Relaxed structures from a DFT study of N on Se's site in Ge4SeS3 (P-1)

They can include metastable forms and reference structures, such as a clean host or a free molecule. Learned potentials proposed many of the starting structures, and made any amorphous part.

A periodic cell (Ge32NS24Se7, charge -1), relaxed in r2SCAN+rVV10:
64
Lattice="2.3529 -11.3034 -0.0003 -11.5463 -0.0593 -0.0006 -3.515 2.8268 -10.6645" pbc="T T T"
Ge -6.833 -7.447 -9.407
Ge -8.024 -1.785 -9.413
Ge -2.23 -1.77 -9.399
Ge -11.44 0.999 -9.402
Ge -10.324 -4.647 -9.349
Ge -4.548 -4.585 -9.332
Ge -5.677 1.082 -9.337
S -9.178 -7.897 -9.13
Ge -12.395 -7.629 -9.142
S -6.943 -5.028 -9.054
S -10.405 -2.207 -9.102
S -4.621 -2.148 -9.068
S -13.813 0.565 -9.122
S -8.083 0.633 -9.093
S -3.349 -7.83 -9.021
S -12.669 -5.132 -9.016
N -11.874 -8.046 -7.337
S -9.873 -5.053 -7.028
S -4.021 -4.987 -6.998
S -10.925 0.607 -7.021
S -5.163 0.734 -7.018
Se -6.319 -7.813 -6.922
Se -7.516 -2.16 -6.926
Se -1.737 -2.131 -6.91
Ge -10.08 -7.578 -6.77
Ge -2.751 1.469 -6.775
Ge -3.808 -7.403 -6.699
Ge -7.488 -4.722 -6.696
Ge -1.616 -4.67 -6.694
Ge -10.769 -1.793 -6.731
Ge -4.983 -1.676 -6.704
Ge -8.552 0.962 -6.726
Ge -9.906 -9.555 -3.987
Ge -4.152 -9.503 -3.986
Ge -7.712 -6.801 -3.974
Ge -11.101 -3.906 -3.981
Ge -5.317 -3.859 -3.979
Ge -8.87 -1.126 -3.972
Ge -3.072 -1.069 -3.973
Ge -1.958 -6.71 -3.941
Se -10.979 -6.439 -3.764
S -1.781 -9.11 -3.695
Se -5.195 -6.387 -3.741
S -8.724 -3.533 -3.673
S -2.947 -3.478 -3.659
Se -12.117 -0.773 -3.712
Se -6.354 -0.726 -3.745
S -7.533 -9.188 -3.646
S -4.604 -9.167 -1.614
S 1.15 -9.158 -1.609
S -8.089 -6.367 -1.598
S -2.314 -6.305 -1.561
S -5.802 -3.518 -1.612
S -0.021 -3.515 -1.608
S -9.226 -0.721 -1.594
S -3.481 -0.645 -1.599
Ge -6.997 -9.61 -1.262
Ge -1.235 -9.53 -1.326
Ge -10.46 -6.815 -1.258
Ge -8.195 -3.939 -1.312
Ge -2.409 -3.878 -1.294
Ge -4.69 -6.757 -1.238
Ge -11.593 -1.146 -1.188
Ge -5.85 -1.095 -1.248

A periodic cell (Ge32NS24Se7, charge +1), relaxed in r2SCAN+rVV10:
64
Lattice="2.3529 -11.3034 -0.0003 -11.5463 -0.0593 -0.0006 -3.515 2.8268 -10.6645" pbc="T T T"
Ge -6.807 -7.432 -9.445
Ge -10.303 -4.675 -9.387
Ge -4.556 -4.6 -9.364
Ge -7.98 -1.821 -9.416
Ge -2.21 -1.822 -9.406
Ge -11.363 0.946 -9.388
Ge -5.624 1.043 -9.376
Ge -12.483 -7.565 -9.152
S -10.381 -2.253 -9.112
S -4.609 -2.169 -9.073
S -13.723 0.512 -9.061
S -8.001 0.618 -9.082
S -9.101 -7.957 -9.015
S -3.282 -7.855 -9.012
S -12.657 -5.192 -9.03
S -6.941 -5.038 -9.046
N -11.774 -8.128 -7.48
S -9.852 -5.109 -7.061
S -5.088 0.7 -7.069
Se -6.242 -7.846 -6.974
S -4.004 -5.014 -7
S -10.838 0.542 -7.049
Se -7.501 -2.185 -6.924
Se -1.714 -2.18 -6.917
Ge -10.057 -7.565 -6.793
Ge -2.719 1.399 -6.826
Ge -3.78 -7.398 -6.65
Ge -7.466 -4.747 -6.679
Ge -1.631 -4.701 -6.651
Ge -10.728 -1.87 -6.738
Ge -4.951 -1.72 -6.711
Ge -8.467 0.931 -6.725
Ge -9.934 -9.528 -4.043
Ge -4.224 -9.481 -3.951
Ge -7.758 -6.747 -3.953
Ge -5.324 -3.826 -3.966
Ge -8.866 -1.119 -4.003
Ge -3.087 -1.05 -3.988
Ge -2.015 -6.664 -3.893
Ge -11.114 -3.846 -3.949
Se -11.033 -6.38 -3.733
Se -5.236 -6.359 -3.721
S -8.726 -3.517 -3.673
S -2.943 -3.453 -3.662
Se -12.137 -0.72 -3.687
Se -6.374 -0.694 -3.734
S -7.588 -9.146 -3.607
S -1.871 -9.065 -3.634
S 1.07 -9.112 -1.693
S -4.724 -9.148 -1.581
S -8.138 -6.346 -1.598
S -5.801 -3.499 -1.599
S -0.029 -3.445 -1.558
S -9.244 -0.689 -1.608
S -3.501 -0.619 -1.621
S -2.381 -6.272 -1.535
Ge -7.079 -9.613 -1.264
Ge -1.273 -9.52 -1.312
Ge 1.03 -6.718 -1.263
Ge -8.204 -3.909 -1.309
Ge -2.44 -3.823 -1.287
Ge -4.768 -6.718 -1.226
Ge -11.588 -1.092 -1.194
Ge -5.857 -1.082 -1.24

A periodic cell (Ge32NS24Se7, atomic moments summing to 0.7 μB), relaxed in r2SCAN+rVV10:
64
Lattice="2.3529 -11.3034 -0.0003 -11.5463 -0.0593 -0.0006 -3.515 2.8268 -10.6645" pbc="T T T"
Ge -6.816 -7.437 -9.428
Ge -10.306 -4.662 -9.365
Ge -4.553 -4.596 -9.355
Ge -8.004 -1.803 -9.413
Ge -2.231 -1.794 -9.408
Ge -11.403 0.976 -9.393
Ge -5.648 1.05 -9.351
S -9.138 -7.923 -9.058
Ge -12.442 -7.592 -9.137
S -10.396 -2.231 -9.104
S -4.623 -2.164 -9.073
S -13.771 0.544 -9.084
S -8.042 0.626 -9.084
S -3.3 -7.851 -9.014
S -12.655 -5.169 -9.021
S -6.941 -5.029 -9.049
N -11.813 -8.095 -7.401
S -9.859 -5.083 -7.041
S -4.009 -5.002 -7.001
S -10.882 0.576 -7.035
S -5.121 0.714 -7.038
Se -6.276 -7.832 -6.948
Se -7.508 -2.17 -6.925
Se -1.726 -2.155 -6.92
Ge -10.054 -7.574 -6.775
Ge -2.727 1.422 -6.798
Ge -3.792 -7.398 -6.674
Ge -7.475 -4.731 -6.685
Ge -1.625 -4.683 -6.672
Ge -10.751 -1.832 -6.731
Ge -4.967 -1.7 -6.708
Ge -8.508 0.946 -6.722
Ge -9.924 -9.542 -4.017
Ge -4.193 -9.489 -3.967
Ge -7.733 -6.772 -3.963
Ge -11.106 -3.876 -3.961
Ge -5.32 -3.843 -3.971
Ge -8.87 -1.122 -3.986
Ge -3.081 -1.061 -3.983
Ge -1.99 -6.684 -3.917
Se -11.007 -6.409 -3.752
S -1.83 -9.085 -3.673
Se -5.214 -6.373 -3.732
S -8.725 -3.526 -3.672
S -2.945 -3.466 -3.66
Se -12.126 -0.751 -3.711
Se -6.366 -0.71 -3.745
S -7.561 -9.167 -3.638
S -4.667 -9.157 -1.592
S 1.11 -9.137 -1.649
S -8.115 -6.356 -1.598
S -5.804 -3.505 -1.605
S -0.027 -3.477 -1.579
S -9.236 -0.703 -1.601
S -3.492 -0.63 -1.612
S -2.347 -6.29 -1.545
Ge -7.046 -9.604 -1.277
Ge -1.256 -9.522 -1.327
Ge 1.056 -6.738 -1.266
Ge -8.201 -3.923 -1.311
Ge -2.427 -3.852 -1.288
Ge -5.857 -1.083 -1.251
Ge -4.729 -6.736 -1.23
Ge -11.598 -1.113 -1.205

A periodic cell (Ge72NS54Se17, atomic moments summing to 0.7 μB), relaxed in r2SCAN+rVV10:
144
Lattice="6.8548 8.5378 -10.6638 6.9353 8.5062 10.6651 10.3842 -8.4173 -10.6642" pbc="T T T"
Ge 17.538 1.042 -19.82
Ge 14.628 1.169 -17.358
Ge 14.245 -0.904 -14.636
Ge 16.444 1.883 -14.589
Ge 13.081 4.746 -14.623
Ge 18.844 4.776 -14.632
Se 14.391 -3.431 -14.395
Se 13.207 2.218 -14.392
Se 18.958 2.246 -14.408
S 16.607 -0.519 -14.327
S 15.446 5.112 -14.302
S 21.213 5.134 -14.313
S 11.479 -3.415 -12.25
S 13.756 -0.584 -12.271
S 12.589 5.065 -12.265
S 18.361 5.098 -12.264
S 10.295 2.236 -12.244
S 16.064 2.281 -12.219
Ge 11.37 -0.994 -11.968
Ge 10.2 4.658 -11.965
Ge 13.693 1.831 -11.905
Ge 15.974 4.703 -11.948
Ge 12.536 7.486 -11.903
Ge 18.309 7.516 -11.901
Ge 12.802 -4.546 -9.358
Ge 9.312 -1.71 -9.408
Ge 15.072 -1.676 -9.414
Ge 11.65 1.101 -9.356
Ge 17.415 1.152 -9.352
Ge 8.162 3.951 -9.411
Ge 13.92 3.977 -9.411
Ge 19.697 4.026 -9.412
Ge 10.498 6.758 -9.405
Ge 16.264 6.807 -9.347
Ge 22.038 6.858 -9.343
S 12.697 -2.11 -9.101
S 9.262 0.7 -9.056
S 15.026 0.744 -9.057
S 11.549 3.525 -9.084
S 17.321 3.576 -9.081
S 8.133 6.338 -9.094
S 13.877 6.398 -9.061
S 19.641 6.443 -9.071
S 10.419 9.161 -9.098
S 10.463 -5.05 -9.021
S 16.171 9.226 -9.049
S 22.042 9.255 -9.02
N 7.73 9 -7.38
S 7.575 -4.969 -7.01
S 6.389 0.703 -7.001
S 12.17 0.686 -7.005
S 11.015 6.348 -7.038
S 5.246 6.433 -7.029
S 16.795 6.392 -7.001
Se 9.815 -2.133 -6.92
Se 8.631 3.584 -6.92
Se 14.417 3.589 -6.933
Se 13.225 9.242 -6.945
Se 19.071 9.272 -6.931
Ge 7.636 7.152 -6.787
Ge 9.514 9.484 -6.792
Ge 9.95 -4.658 -6.689
Ge 6.532 -1.705 -6.718
Ge 12.322 -1.728 -6.731
Ge 8.762 1.057 -6.692
Ge 14.536 1.059 -6.694
Ge 5.417 4.029 -6.714
Ge 11.145 3.955 -6.721
Ge 16.93 3.984 -6.717
Ge 13.37 6.716 -6.702
Ge 19.175 6.745 -6.705
Ge 15.715 9.645 -6.693
Ge 5.039 1.868 -3.966
Ge 10.823 1.887 -3.969
Ge 16.603 1.91 -3.978
Ge 7.264 4.651 -3.955
Ge 9.635 7.545 -4.005
Ge 15.42 7.563 -3.973
Ge 11.843 10.304 -3.959
Ge 14.23 13.225 -3.963
Ge 8.457 -1.021 -3.936
Ge 14.237 -0.999 -3.944
Ge 13.046 4.653 -3.947
Ge 18.822 4.673 -3.949
Ge 17.632 10.332 -3.942
Se 5.185 -0.659 -3.727
Se 10.965 -0.636 -3.721
S 7.403 2.246 -3.657
S 13.188 2.249 -3.651
Se 9.776 5.022 -3.735
Se 15.556 5.038 -3.728
S 12.006 7.9 -3.666
S 17.786 7.928 -3.657
Se 14.354 10.694 -3.735
S 16.6 13.584 -3.655
S 18.965 2.276 -3.633
S 2.291 -0.655 -1.586
S 8.052 -0.6 -1.576
S 13.825 -0.582 -1.58
S 4.553 2.183 -1.6
S 10.332 2.22 -1.605
S 16.109 2.231 -1.623
S 6.863 5.055 -1.582
S 12.637 5.074 -1.583
S 9.133 7.869 -1.617
S 14.921 7.88 -1.609
S 11.446 10.716 -1.586
S 13.752 13.542 -1.595
Ge 2.17 1.758 -1.266
Ge 7.947 1.823 -1.304
Ge 13.734 1.835 -1.3
Ge 10.267 4.634 -1.252
Ge 6.756 7.473 -1.305
Ge 12.533 7.494 -1.311
Ge 9.076 10.276 -1.254
Ge 11.364 13.139 -1.293
Ge 4.493 4.601 -1.242
Ge 16.052 4.635 -1.245
Ge 14.86 10.297 -1.247
Ge 13.721 15.966 -1.191
Ge 5.895 1.09 1.242
Ge 10.456 6.8 1.246
Ge 11.68 1.137 1.257
Ge 8.171 3.92 1.308
Ge 13.981 3.952 1.307
Ge 12.801 9.632 1.315
S 5.786 3.503 1.614
S 11.59 3.55 1.612
S 8.082 6.345 1.584
S 13.873 6.379 1.585
S 10.411 9.22 1.612
S 12.715 12.059 1.591
S 2.866 3.444 3.627
S 8.711 3.512 3.658
Se 5.172 6.33 3.732
Se 10.954 6.403 3.73
S 7.552 9.162 3.668
Se 9.821 12.077 3.734
Ge 5.236 3.772 3.975
Ge 11.082 3.874 3.971
Ge 7.681 6.747 3.952
Ge 9.926 9.546 3.976
Ge 9.612 7.45 6.712
Se 6.355 7.809 6.967

A periodic cell (Ge72NS54Se17, charge +1), relaxed in r2SCAN+rVV10:
144
Lattice="6.8548 8.5378 -10.6638 6.9353 8.5062 10.6651 10.3842 -8.4173 -10.6642" pbc="T T T"
Ge 17.526 1.038 -19.833
Ge 14.64 1.155 -17.355
Ge 14.239 -0.904 -14.638
Ge 16.448 1.878 -14.599
Ge 13.08 4.746 -14.63
Ge 18.843 4.784 -14.629
Se 14.377 -3.43 -14.385
Se 13.2 2.22 -14.388
Se 18.956 2.255 -14.402
S 16.598 -0.522 -14.319
S 15.444 5.108 -14.304
S 21.211 5.143 -14.304
S 11.459 -3.411 -12.257
S 13.74 -0.586 -12.279
S 10.286 2.228 -12.253
S 12.583 5.058 -12.272
S 18.349 5.1 -12.267
S 16.05 2.282 -12.236
Ge 11.354 -0.99 -11.975
Ge 10.197 4.649 -11.963
Ge 13.684 1.827 -11.904
Ge 15.966 4.702 -11.949
Ge 12.542 7.476 -11.898
Ge 18.298 7.517 -11.905
Ge 12.81 -4.562 -9.377
Ge 9.315 -1.723 -9.419
Ge 15.086 -1.696 -9.417
Ge 11.659 1.079 -9.358
Ge 17.428 1.133 -9.353
Ge 8.178 3.927 -9.415
Ge 13.937 3.956 -9.417
Ge 19.718 4.009 -9.421
Ge 10.523 6.731 -9.408
Ge 16.276 6.793 -9.355
Ge 22.049 6.846 -9.365
S 12.709 -2.133 -9.104
S 9.272 0.682 -9.055
S 15.04 0.722 -9.059
S 11.567 3.503 -9.083
S 17.344 3.559 -9.087
S 8.164 6.31 -9.082
S 13.895 6.378 -9.056
S 19.664 6.433 -9.072
S 10.443 9.13 -9.085
S 16.183 9.213 -9.052
S 10.472 -5.076 -9.03
S 22.056 9.244 -9.026
N 7.751 8.975 -7.409
S 5.269 6.412 -7.056
S 7.585 -4.99 -7.02
S 6.399 0.683 -7.003
S 12.181 0.659 -7.01
S 11.036 6.32 -7.05
S 16.811 6.369 -7.014
Se 13.246 9.219 -6.957
Se 19.088 9.258 -6.957
Se 9.828 -2.165 -6.934
Se 8.651 3.555 -6.93
Se 14.43 3.565 -6.94
Ge 7.646 7.133 -6.796
Ge 9.526 9.467 -6.804
Ge 9.955 -4.685 -6.689
Ge 12.333 -1.755 -6.733
Ge 6.541 -1.724 -6.718
Ge 8.772 1.031 -6.69
Ge 14.546 1.035 -6.697
Ge 11.164 3.928 -6.723
Ge 5.431 4.007 -6.723
Ge 16.945 3.959 -6.725
Ge 13.386 6.696 -6.7
Ge 19.186 6.732 -6.707
Ge 15.73 9.632 -6.694
Ge 5.034 1.86 -3.973
Ge 10.814 1.886 -3.981
Ge 16.594 1.91 -3.985
Ge 7.254 4.649 -3.96
Ge 13.034 4.66 -3.957
Ge 18.811 4.674 -3.95
Ge 9.63 7.546 -4.02
Ge 15.415 7.568 -3.983
Ge 11.84 10.311 -3.965
Ge 17.625 10.337 -3.952
Ge 14.231 13.23 -3.962
Ge 8.452 -1.027 -3.948
Ge 14.229 -0.994 -3.948
Se 5.183 -0.664 -3.719
Se 10.955 -0.634 -3.72
Se 16.723 -0.602 -3.667
S 7.394 2.243 -3.654
S 13.173 2.257 -3.65
Se 9.766 5.025 -3.742
Se 15.54 5.044 -3.728
S 11.997 7.906 -3.671
S 17.779 7.933 -3.663
Se 14.35 10.701 -3.728
S 16.6 13.584 -3.654
S 18.948 2.279 -3.612
S 2.292 -0.662 -1.59
S 8.051 -0.603 -1.588
S 13.808 -0.573 -1.587
S 4.536 2.175 -1.603
S 10.321 2.222 -1.617
S 16.082 2.244 -1.638
S 6.851 5.048 -1.587
S 12.624 5.074 -1.593
S 9.125 7.87 -1.635
S 14.911 7.879 -1.617
S 11.441 10.718 -1.593
S 13.745 13.547 -1.591
Ge 2.165 1.742 -1.253
Ge 7.942 1.819 -1.301
Ge 13.715 1.839 -1.306
Ge 10.254 4.639 -1.26
Ge 6.753 7.468 -1.3
Ge 12.523 7.493 -1.317
Ge 9.073 10.274 -1.252
Ge 11.358 13.138 -1.286
Ge 4.484 4.595 -1.237
Ge 16.033 4.645 -1.25
Ge 14.853 10.292 -1.242
Ge 13.731 15.964 -1.174
Ge 5.914 1.073 1.236
Ge 11.681 1.132 1.237
Ge 10.476 6.782 1.247
Ge 8.188 3.911 1.301
Ge 13.979 3.944 1.295
Ge 12.811 9.612 1.314
S 5.807 3.484 1.613
S 11.595 3.541 1.608
S 8.102 6.334 1.582
S 13.878 6.366 1.581
S 10.423 9.2 1.613
S 12.733 12.039 1.588
S 2.88 3.416 3.605
S 8.722 3.495 3.652
Se 5.184 6.312 3.73
Se 10.964 6.388 3.732
S 7.564 9.139 3.666
Se 9.835 12.057 3.725
Ge 7.694 6.723 3.95
Ge 5.247 3.752 3.969
Ge 11.088 3.86 3.969
Ge 9.937 9.527 3.976
Ge 9.613 7.447 6.7

A periodic cell (Ge72NS54Se17, charge -1), relaxed in r2SCAN+rVV10:
144
Lattice="6.8548 8.5378 -10.6638 6.9353 8.5062 10.6651 10.3842 -8.4173 -10.6642" pbc="T T T"
Ge 17.566 1.031 -19.794
Ge 14.613 1.178 -17.366
Ge 14.245 -0.892 -14.626
Ge 16.453 1.891 -14.596
Ge 13.077 4.76 -14.613
Ge 18.843 4.782 -14.623
Se 14.403 -3.417 -14.39
Se 13.221 2.231 -14.38
Se 18.969 2.248 -14.416
S 16.615 -0.511 -14.331
S 15.449 5.118 -14.302
S 21.215 5.135 -14.316
S 13.759 -0.586 -12.251
S 11.492 -3.42 -12.236
S 10.295 2.236 -12.241
S 16.064 2.278 -12.218
S 12.581 5.066 -12.249
S 18.356 5.098 -12.249
Ge 11.371 -0.998 -11.952
Ge 10.189 4.663 -11.956
Ge 13.69 1.83 -11.891
Ge 15.969 4.701 -11.943
Ge 12.528 7.488 -11.895
Ge 18.309 7.517 -11.892
Ge 9.312 -1.698 -9.39
Ge 15.066 -1.656 -9.402
Ge 8.148 3.988 -9.404
Ge 13.915 3.999 -9.403
Ge 19.688 4.05 -9.399
Ge 10.468 6.795 -9.401
Ge 12.784 -4.511 -9.333
Ge 11.644 1.135 -9.339
Ge 17.41 1.173 -9.342
Ge 16.254 6.821 -9.334
Ge 22.016 6.886 -9.325
S 12.688 -2.063 -9.078
S 15.022 0.764 -9.051
S 11.54 3.559 -9.071
S 17.311 3.597 -9.058
S 8.1 6.374 -9.112
S 13.863 6.417 -9.062
S 19.605 6.464 -9.069
S 10.377 9.197 -9.119
S 10.447 -5.006 -9.014
S 9.256 0.721 -9.047
S 16.151 9.242 -9.045
S 22.003 9.278 -9.019
N 7.684 9.043 -7.31
S 7.554 -4.951 -6.991
S 6.38 0.714 -6.987
S 12.155 0.716 -6.983
S 10.981 6.371 -7.016
S 16.767 6.405 -6.979
S 5.21 6.459 -7.002
Se 9.801 -2.11 -6.911
Se 8.618 3.608 -6.917
Se 14.393 3.608 -6.914
Se 13.188 9.258 -6.916
Se 19.037 9.29 -6.9
Ge 7.613 7.19 -6.756
Ge 9.486 9.5 -6.763
Ge 9.942 -4.639 -6.696
Ge 6.52 -1.695 -6.702
Ge 12.308 -1.7 -6.708
Ge 8.755 1.083 -6.684
Ge 14.528 1.077 -6.683
Ge 11.123 3.984 -6.705
Ge 16.904 4 -6.692
Ge 5.393 4.06 -6.699
Ge 13.338 6.734 -6.7
Ge 19.154 6.756 -6.7
Ge 15.691 9.654 -6.682
Ge 5.05 1.882 -3.952
Ge 7.28 4.654 -3.956
Ge 9.639 7.548 -3.972
Ge 11.856 10.299 -3.961
Ge 14.225 13.225 -3.954
Ge 8.458 -1.015 -3.939
Ge 14.245 -0.997 -3.938
Ge 10.832 1.893 -3.944
Ge 16.606 1.91 -3.947
Ge 13.06 4.655 -3.939
Ge 18.832 4.667 -3.942
Ge 15.415 7.564 -3.949
Ge 17.645 10.33 -3.94
Se 5.191 -0.65 -3.721
Se 10.967 -0.635 -3.717
S 7.424 2.249 -3.655
Se 9.792 5.019 -3.725
Se 15.566 5.041 -3.705
S 12.014 7.898 -3.654
Se 14.368 10.695 -3.725
S 16.602 13.583 -3.654
S 13.201 2.255 -3.64
S 18.975 2.274 -3.634
S 17.786 7.928 -3.646
S 2.297 -0.66 -1.576
S 8.05 -0.603 -1.574
S 13.831 -0.593 -1.567
S 4.572 2.184 -1.589
S 10.332 2.22 -1.579
S 16.119 2.213 -1.583
S 6.872 5.053 -1.581
S 12.646 5.062 -1.569
S 9.137 7.876 -1.584
S 14.919 7.879 -1.582
S 11.45 10.707 -1.587
S 13.743 13.513 -1.589
Ge 7.94 1.822 -1.293
Ge 13.739 1.826 -1.281
Ge 6.755 7.472 -1.305
Ge 12.531 7.484 -1.295
Ge 9.076 10.285 -1.253
Ge 11.356 13.131 -1.289
Ge 2.18 1.759 -1.245
Ge 4.498 4.597 -1.234
Ge 10.271 4.635 -1.235
Ge 16.061 4.619 -1.219
Ge 14.855 10.299 -1.235
Ge 13.718 15.94 -1.177
Ge 5.862 1.103 1.26
Ge 11.67 1.147 1.286
Ge 8.166 3.941 1.326
Ge 13.982 3.966 1.33
Ge 10.453 6.812 1.256
Ge 12.794 9.657 1.33
S 5.779 3.521 1.611
S 11.584 3.565 1.614
S 8.077 6.367 1.603
S 13.865 6.4 1.601
S 10.406 9.232 1.611
S 12.701 12.083 1.603
S 2.838 3.474 3.656
S 8.698 3.523 3.677
Se 5.156 6.349 3.748
Se 10.942 6.411 3.741
S 7.542 9.174 3.678
Se 9.8 12.083 3.75
Ge 5.212 3.787 3.972
Ge 11.075 3.881 3.974
Ge 7.664 6.761 3.972
Ge 9.921 9.55 3.979
Ge 9.612 7.454 6.724
Se 6.362 7.802 6.965

A periodic cell (Ge32NS24Se7, charge +1), relaxed in HSE06 with forces of up to 0.17 eV/Å left:
64
Lattice="2.3529 -11.3034 -0.0003 -11.5463 -0.0593 -0.0006 -3.515 2.8268 -10.6645" pbc="T T T"
Ge -6.818 -7.421 -9.439
Ge -10.301 -4.669 -9.391
Ge -4.565 -4.594 -9.361
Ge -7.995 -1.812 -9.405
Ge -2.225 -1.814 -9.399
Ge -11.373 0.946 -9.381
Ge -5.639 1.034 -9.379
Ge -0.968 -7.483 -9.142
S -10.393 -2.254 -9.113
S -4.617 -2.17 -9.068
S -13.73 0.516 -9.066
S -8.014 0.627 -9.083
S -9.105 -7.96 -9.009
S -3.284 -7.859 -9.008
S -12.657 -5.192 -9.035
S -6.947 -5.029 -9.043
N -11.78 -8.13 -7.513
S -9.855 -5.112 -7.079
S -10.844 0.548 -7.053
S -5.09 0.709 -7.086
Se -6.254 -7.846 -6.981
S -3.999 -5.01 -7.007
Se -7.514 -2.176 -6.92
Se -1.724 -2.174 -6.925
Ge -2.727 1.409 -6.852
Ge -10.08 -7.555 -6.82
Ge -7.475 -4.74 -6.689
Ge -1.639 -4.683 -6.653
Ge -10.74 -1.857 -6.743
Ge -4.967 -1.707 -6.718
Ge -8.478 0.926 -6.729
Ge -3.808 -7.388 -6.644
Ge -9.918 -9.528 -4.036
Ge -5.322 -3.828 -3.96
Ge -8.853 -1.132 -4.006
Ge -3.075 -1.068 -3.982
Ge -4.218 -9.483 -3.948
Ge -7.741 -6.763 -3.939
Ge -2.003 -6.671 -3.878
Ge -11.107 -3.838 -3.938
Se -11.023 -6.372 -3.731
Se -5.224 -6.365 -3.723
S -8.725 -3.524 -3.662
S -2.946 -3.465 -3.653
Se -12.125 -0.722 -3.656
Se -6.36 -0.699 -3.735
S -7.584 -9.154 -3.564
S -1.873 -9.066 -3.619
S 1.076 -9.11 -1.709
S -4.718 -9.155 -1.581
S -8.129 -6.342 -1.596
S -5.794 -3.509 -1.603
S -0.025 -3.445 -1.552
S -9.227 -0.698 -1.611
S -3.496 -0.621 -1.629
S -2.376 -6.275 -1.532
Ge -1.257 -9.525 -1.316
Ge 1.045 -6.723 -1.279
Ge -8.192 -3.914 -1.311
Ge -2.436 -3.833 -1.292
Ge -7.058 -9.632 -1.246
Ge -4.755 -6.723 -1.237
Ge -11.561 -1.101 -1.184
Ge -5.844 -1.095 -1.25

A periodic cell (Ge32NS24Se7, net moment 1 μB), relaxed in HSE06 with forces of up to 0.18 eV/Å left:
64
Lattice="2.3529 -11.3034 -0.0003 -11.5463 -0.0593 -0.0006 -3.515 2.8268 -10.6645" pbc="T T T"
Ge -6.829 -7.428 -9.421
Ge -10.302 -4.658 -9.362
Ge -8.018 -1.792 -9.401
Ge -2.24 -1.784 -9.401
Ge -11.412 0.974 -9.385
Ge -4.564 -4.588 -9.35
Ge -5.658 1.042 -9.35
S -9.148 -7.926 -9.053
Ge -12.478 -7.568 -9.116
S -10.403 -2.233 -9.1
S -4.627 -2.16 -9.064
S -13.779 0.551 -9.085
S -8.051 0.635 -9.085
S -3.306 -7.853 -9.004
S -12.656 -5.167 -9.022
S -6.948 -5.021 -9.045
N -11.821 -8.095 -7.424
S -9.859 -5.082 -7.051
Se -6.286 -7.829 -6.954
S -4.006 -4.998 -7.011
S -10.885 0.579 -7.041
S -5.125 0.721 -7.046
Se -7.522 -2.166 -6.92
Se -1.736 -2.156 -6.926
Ge -10.073 -7.564 -6.799
Ge -2.736 1.428 -6.821
Ge -3.818 -7.388 -6.664
Ge -7.481 -4.728 -6.694
Ge -1.633 -4.671 -6.674
Ge -10.76 -1.822 -6.734
Ge -4.983 -1.688 -6.709
Ge -8.515 0.943 -6.729
Ge -9.914 -9.538 -4.004
Ge -4.185 -9.491 -3.961
Ge -7.719 -6.786 -3.955
Ge -11.102 -3.871 -3.954
Ge -5.319 -3.844 -3.968
Ge -8.853 -1.136 -3.988
Ge -3.069 -1.078 -3.975
Ge -1.978 -6.691 -3.899
S -1.827 -9.088 -3.663
Se -10.995 -6.405 -3.746
Se -5.201 -6.376 -3.735
S -8.725 -3.534 -3.662
S -2.949 -3.478 -3.652
Se -12.111 -0.754 -3.702
Se -6.349 -0.714 -3.749
S -7.554 -9.177 -3.614
S 1.118 -9.135 -1.654
S -4.661 -9.163 -1.594
S -8.106 -6.355 -1.6
S -5.798 -3.516 -1.612
S -0.023 -3.479 -1.58
S -9.223 -0.709 -1.613
S -3.487 -0.631 -1.619
S -2.343 -6.288 -1.543
Ge -7.032 -9.617 -1.274
Ge -1.244 -9.524 -1.332
Ge -10.475 -6.802 -1.277
Ge -8.189 -3.929 -1.314
Ge -2.422 -3.856 -1.294
Ge -5.845 -1.096 -1.262
Ge -4.719 -6.742 -1.242
Ge -11.58 -1.121 -1.216

A periodic cell (Ge32NS24Se7, charge -1), relaxed in HSE06:
64
Lattice="2.3529 -11.3034 -0.0003 -11.5463 -0.0593 -0.0006 -3.515 2.8268 -10.6645" pbc="T T T"
Ge -6.841 -7.439 -9.399
Ge -8.038 -1.773 -9.399
Ge -2.243 -1.763 -9.391
Ge -11.449 1.002 -9.402
Ge -10.333 -4.641 -9.337
Ge -4.557 -4.585 -9.332
Ge -5.691 1.084 -9.327
S -9.181 -7.897 -9.127
Ge -12.397 -7.63 -9.135
S -10.413 -2.206 -9.091
S -4.629 -2.152 -9.062
S -13.818 0.57 -9.123
S -8.093 0.642 -9.086
S -3.35 -7.834 -9.002
S -12.669 -5.13 -9.006
S -6.948 -5.02 -9.049
N -11.876 -8.05 -7.344
S -9.871 -5.056 -7.031
S -4.019 -4.985 -7.009
S -10.926 0.609 -7.035
S -5.162 0.739 -7.022
Se -6.326 -7.816 -6.926
Se -7.527 -2.155 -6.922
Se -1.747 -2.129 -6.914
Ge -10.093 -7.575 -6.785
Ge -2.753 1.473 -6.789
Ge -3.833 -7.394 -6.698
Ge -7.496 -4.72 -6.703
Ge -1.626 -4.656 -6.701
Ge -10.781 -1.785 -6.73
Ge -4.995 -1.664 -6.71
Ge -8.56 0.961 -6.728
Ge -9.897 -9.555 -3.982
Ge -4.146 -9.501 -3.979
Ge -7.698 -6.812 -3.972
Ge -11.093 -3.902 -3.977
Ge -5.312 -3.857 -3.974
Ge -8.858 -1.135 -3.971
Ge -3.061 -1.083 -3.971
Ge -1.948 -6.718 -3.93
Se -10.968 -6.434 -3.758
S -1.781 -9.113 -3.682
Se -5.183 -6.386 -3.742
S -8.721 -3.538 -3.662
S -2.948 -3.485 -3.652
Se -12.104 -0.776 -3.714
Se -6.345 -0.727 -3.746
S -7.53 -9.194 -3.636
S -4.597 -9.171 -1.617
S 1.155 -9.159 -1.621
S -8.085 -6.365 -1.606
S -2.315 -6.302 -1.564
S -5.798 -3.523 -1.617
S -0.017 -3.522 -1.615
S -9.221 -0.72 -1.603
S -3.478 -0.645 -1.608
Ge -6.985 -9.611 -1.266
Ge -1.223 -9.534 -1.327
Ge -10.448 -6.822 -1.267
Ge -8.186 -3.942 -1.313
Ge -2.402 -3.881 -1.297
Ge -5.841 -1.102 -1.258
Ge -4.684 -6.763 -1.248
Ge -11.583 -1.157 -1.201
